First-principles data

reaction TaCp2(NH)* → TaCp2N* + H* on N-terminated ε-TaN(10-11) by harmonic transition-state theory on r2SCAN+rVV10//rev-vdW-DF2 (remark: the same calculation in rev-vdW-DF2 missed its lab check on barriers; an adsorbate's ring lies on the surface, and has nearly left its metal) -> log10 of the backward rate constant in s⁻¹ (300 °C, per site at unit coverages) -6.1
elementary step Si$_2$H$_6$* → SiH$_3$SiH$_2$* + H* on the Si termination of Mo$_3$Si(110) at 17.7 nm⁻² F precoverage, 1.35 nm² cell by harmonic transition-state theory on RPBE//rev-vdW-DF2 (remark: the surface itself rearranges; the layer rearranges into a higher form than its reference, and a lower one may exist; an adsorbed state may be short-lived) -> log10 of the backward rate constant in s⁻¹ (300 °C, per site at unit coverages) -1.3
the reaction Sc(N(CH3)2)2* + H* → Sc(N(CH3)2)* + HN(CH3)2* on Sc/Si-terminated ScSi(010) (axes c < a < b) by harmonic transition-state theory on rev-vdW-DF2 (remark: this method missed its lab check on barriers; the saddle is only one stage's, and another may be higher; DFT didn't follow the whole path) -> log10 of the backward rate constant in s⁻¹ (300 °C, per site at unit coverages) 12.3
reaction Ru(acac)2(CO)2* + O* → Ru(acac)(CO)2* + CH3C(O)2CHC(CH3)O* on Ru(0001), acac: acetylacetonate by harmonic transition-state theory on rev-vdW-DF2 (remark: this method missed its lab check on barriers; a ligand is bound by another atom than usual; only an estimate, as no saddle converged) -> log10 of the backward rate constant in s⁻¹ (300 °C, per site at unit coverages) 1.5
reaction Rh(MeCp)(chd)* + O* → Rh(cyclo[CH2CHCHCHCHCH])(MeCp)* + OH* on Rh(100), chd: 1,3-cyclohexadiene by harmonic transition-state theory on r2SCAN+rVV10//rev-vdW-DF2 (remark: the same calculation in rev-vdW-DF2 missed its lab check on barriers; a bond is so stretched that an adsorbate may be little more than its pieces) -> log10 of the backward rate constant in s⁻¹ (300 °C, per site at unit coverages) -15.5
bond-breaking step MoO$_2$* → MoO* + O* on carbon-precovered molybdenum (110), 7.1 C nm⁻², 1.12 nm² cell by harmonic transition-state theory on rev-vdW-DF2 (remark: this method missed its lab check on clean surfaces' barriers; the surface itself rearranges; the layer rearranges into a higher form than its reference, and a lower one may exist; the layer rearranges into a lower form than its reference; the layer has a lower arrangement that the search missed; the search may have missed a lower arrangement of the layer; may include a further rebuilding of the surface) -> log10 of the backward rate constant in s⁻¹ (300 °C, per site at unit coverages) -6.2
reaction Si3H8* → SiH3SiH2* + SiH3* on Ni/Si-terminated NiSi(111) precovered with 1.9 dmap per nm², 1.54 nm² cell, dmap: 1-dimethylamino-2-propoxide by harmonic transition-state theory on rev-vdW-DF2 (remark: this method missed its lab check on clean surfaces' barriers; the layer has a lower arrangement that the search missed; getting through the layer probably has a higher barrier; only an estimate, as no saddle converged) -> log10 of the backward rate constant in s⁻¹ (300 °C, per site at unit coverages) -3.2, log10 of the reaction probability per collision from the gas (300 °C, if the layer doesn't block it) -5.7
reaction CuCl* → Cu* + Cl* on Al-terminated θ-CuAl$_2$(001) precovered with 6.2 C$_2$H$_5$ per nm², 1.46 nm² cell by harmonic transition-state theory on rev-vdW-DF2 (remark: this method missed its lab check on clean surfaces' barriers; the surface itself rearranges; the layer rearranges into a lower form than its reference; an adsorbed atom has sunk below the surface; the layer has a lower arrangement that the search missed) -> log10 of the backward rate constant in s⁻¹ (300 °C, per site at unit coverages) 1.9
Ir(acac)3(ad) → Ir(acac)2(ad) + acac(ad) at the iridium (100) surface, acac: acetylacetonate by harmonic transition-state theory on RPBE//rev-vdW-DF2 (remark: DFT didn't follow the whole path) -> log10 of the backward rate constant in s⁻¹ (300 °C, per site at unit coverages) -15.6, log10 of the reaction probability per collision from the gas (300 °C) -29.2
reaction SiH3CH3* → CH3* + SiH3* on Si-terminated MnP-type RhSi(011) (axes b < a < c) precovered with 20.2 Rh per nm², 1.58 nm² cell by harmonic transition-state theory on optB88-vdW//rev-vdW-DF2 (remark: the same calculation in rev-vdW-DF2 missed its lab check on clean surfaces' barriers; the path may rise further; only an estimate, as no saddle converged; further bonds break past the saddle) -> log10 of the backward rate constant in s⁻¹ (300 °C, per site at unit coverages) -0.5, log10 of the reaction probability per collision from the gas (300 °C) 0.0
elementary step SiH$_2$Cl$_2$* → SiH$_2$Cl* + Cl* on the EtCp-precovered (3.4 per nm²) Si-terminated CoSi$_2$(111) surface, 1.49 nm² cell by harmonic transition-state theory on optB88-vdW//rev-vdW-DF2 (remark: the same calculation in rev-vdW-DF2 missed its lab check on clean surfaces' barriers; the layer rearranges into a lower form than its reference; the layer has a lower arrangement that the search missed; only an estimate, as no saddle converged) -> log10 of the backward rate constant in s⁻¹ (300 °C, per site at unit coverages) -0.8
elementary step SiH$_2$I$_2$* → SiH$_2$I* + I* on CoSi(100) (Co/Si termination, Si precoverage 13.7 nm⁻²), 1.17 nm² cell by harmonic transition-state theory on RPBE//rev-vdW-DF2 -> log10 of the backward rate constant in s⁻¹ (300 °C, per site at unit coverages) -5.5, log10 of the reaction probability per collision from the gas (300 °C) -11.8
elementary step SiH$_3$Cl* → SiH$_2$Cl* + H* on the Si termination of TaSi$_2$(10$\bar{1}$2) at 7.9 nm⁻² Br precoverage, 1.53 nm² cell by harmonic transition-state theory on r2SCAN+rVV10//rev-vdW-DF2 (remark: the same calculation in rev-vdW-DF2 missed its lab check on clean surfaces' barriers; the surface itself rearranges; the layer rearranges into a higher form than its reference, and a lower one may exist; an adsorbed state may be short-lived; the layer has a lower arrangement that the search missed; may include a further rebuilding of the surface) -> log10 of the backward rate constant in s⁻¹ (300 °C, per site at unit coverages) 4.0
the reaction SiH2I2* → SiH2I* + I* on Si-terminated PtSi(011) (axes b < a < c) precovered with 15.8 Si per nm², 1.58 nm² cell by harmonic transition-state theory on optB88-vdW//rev-vdW-DF2 (remark: the same calculation in rev-vdW-DF2 missed its lab check on clean surfaces' barriers; the surface itself rearranges; the layer rearranges into a lower form than its reference; the search may have missed a lower arrangement of the layer) -> log10 of the backward rate constant in s⁻¹ (300 °C, per site at unit coverages) -3.9
step MoF5* + SiI3* → MoF4* + SiFI3* on the Si-terminated (10-11) facet of hexagonal MoSi2 by harmonic transition-state theory on optB88-vdW//rev-vdW-DF2 (remark: the same calculation in rev-vdW-DF2 missed its lab check on barriers; the surface itself rearranges; the path's real top is probably higher; only an estimate, as no saddle converged) -> log10 of the backward rate constant in s⁻¹ (300 °C, per site at unit coverages) 2.2
the reaction CoCp(CO)* → Co(CO)* + (Cp)* on Co(0001) by harmonic transition-state theory on rev-vdW-DF2 (remark: this method missed its lab check on barriers; a ligand is bound by another atom than usual; the saddle has no imaginary mode on a rigid slab; the barrier may be far too high, as the path may not begin at the reactant's lowest pose) -> log10 of the backward rate constant in s⁻¹ (300 °C, per site at unit coverages) 10.3
reaction SiI* + H* → HI* + Si* on Si-terminated NiSi2(111) precovered with 15.6 Si per nm², 1.15 nm² cell by harmonic transition-state theory on optB88-vdW//rev-vdW-DF2 (remark: the same calculation in rev-vdW-DF2 missed its lab check on clean surfaces' barriers; an adsorbed state may be short-lived; the surface itself rearranges; no saddle, and the path may rise further) -> log10 of the backward rate constant in s⁻¹ (300 °C, per site at unit coverages) 6.6
reaction Ru(C6H6)(chd)* → Ru(cyclo[CCHCHCHCHCH])(chd)* + H* on Al/Ru-terminated RuAl(110), chd: 1,3-cyclohexadiene by harmonic transition-state theory on rev-vdW-DF2 (remark: this method missed its lab check on barriers; an adsorbate's ring lies on the surface, and has nearly left its metal) -> log10 of the backward rate constant in s⁻¹ (300 °C, per site at unit coverages) -10.3
reaction Si2H6* + Cl* → SiH3SiH2* + HCl* on Ru/Si-terminated CsCl-type RuSi(110) precovered with 7.2 Cl per nm², 0.97 nm² cell by harmonic transition-state theory on r2SCAN+rVV10//rev-vdW-DF2 (remark: the same calculation in rev-vdW-DF2 missed its lab check on clean surfaces' barriers; an adsorbed state may be short-lived; the surface itself rearranges; an adsorbate has partly split; the barrier may be far too high, as the path may not begin at the reactant's lowest pose; the layer rearranges into a higher form than its reference, and a lower one may exist) -> log10 of the backward rate constant in s⁻¹ (300 °C, per site at unit coverages) 4.0
the reaction SiH2I2* → SiH2I* + I* on Si-terminated IrSi(011) (axes b < a < c) precovered with 8.9 Cl per nm², 1.57 nm² cell by harmonic transition-state theory on r2SCAN+rVV10//rev-vdW-DF2 (remark: the same calculation in rev-vdW-DF2 missed its lab check on clean surfaces' barriers; DFT didn't follow the whole path) -> log10 of the backward rate constant in s⁻¹ (300 °C, per site at unit coverages) -5.2
reaction Pt(CH3)2(cod)* + O* → Pt(cyclo[CH2CH2CHCHCH2CHCHCH])(CH3)2* + OH* on Pt(111), cod: 1,5-cyclooctadiene by harmonic transition-state theory on RPBE//rev-vdW-DF2 (remark: an adsorbate's ring lies on the surface, and has nearly left its metal) -> log10 of the backward rate constant in s⁻¹ (300 °C, per site at unit coverages) 1.4
the reaction Al(N(CH3)2)2(EtCp)* → Al(N(CH3)2)(EtCp)* + N(CH3)2* on Al-terminated Ni2Al3(10-11) by harmonic transition-state theory on rev-vdW-DF2 (remark: this method missed its lab check on barriers; the barrier may be far too high, as the path may not begin at the reactant's lowest pose) -> log10 of the backward rate constant in s⁻¹ (300 °C, per site at unit coverages) 3.1, log10 of the reaction probability per collision from the gas (300 °C) 0.0
the reaction SiBr2N(CH3)2* → SiBrN(CH3)2* + Br* on Si-terminated HfSi(210) (axes b < c < a) by harmonic transition-state theory on rev-vdW-DF2 (remark: this method missed its lab check on barriers; no saddle was found on the path) -> log10 of the backward rate constant in s⁻¹ (300 °C, per site at unit coverages) 5.3
the reaction HI* → H* + I* on Si-terminated tetragonal WSi2(112) precovered with 4.8 Cl per nm², 1.24 nm² cell by harmonic transition-state theory on RPBE//rev-vdW-DF2 (remark: the surface itself rearranges; the layer rearranges into a higher form than its reference, and a lower one may exist) -> log10 of the backward rate constant in s⁻¹ (300 °C, per site at unit coverages) 2.9
the reaction Al(CH3)3* → Al(CH3)2* + CH3* on Al/Ir-terminated IrAl(110) precovered with 2.9 CH2CHCH2 per nm², 1.02 nm² cell by harmonic transition-state theory on RPBE//rev-vdW-DF2 (remark: no saddle, as the path falls straight to the products) -> log10 of the backward rate constant in s⁻¹ (300 °C, per site at unit coverages) 4.3, log10 of the reaction probability per collision from the gas (300 °C, if the layer doesn't block it) -9.1
Zn(C$_2$H$_5$)$_2$Cl(ads) → Zn(C$_2$H$_5$)$_2$(ads) + Cl(ads) on the W(110) surface by harmonic transition-state theory on RPBE//rev-vdW-DF2 (remark: no saddle, as the path falls straight to the products) -> log10 of the backward rate constant in s⁻¹ (300 °C, per site at unit coverages) 3.1
reaction of adsorbed Al(C$_2$H$_5$)$_2$ with adsorbed ZrCl$_4$ to adsorbed Al(C$_2$H$_5$)$_2$Cl and adsorbed ZrCl$_3$ on Al-terminated D0₂₃-ZrAl$_3$(110) by harmonic transition-state theory on RPBE//rev-vdW-DF2 (remark: a reactant or product has no intact minimum) -> log10 of the backward rate constant in s⁻¹ (300 °C, per site at unit coverages) 11.3
Ni(tmeda)Cl$_2$* + AlI$_2$* → Ni(tmeda)Cl* + AlClI$_2$* on the Al-terminated NiAl(100) surface, tmeda: tetramethylethylenediamine by harmonic transition-state theory on rev-vdW-DF2 (remark: this method missed its lab check on barriers; the barrier may be far too high, as the path may not begin at the reactant's lowest pose; only an estimate, as no saddle converged; further bonds break past the saddle) -> log10 of the backward rate constant in s⁻¹ (300 °C, per site at unit coverages) 1.9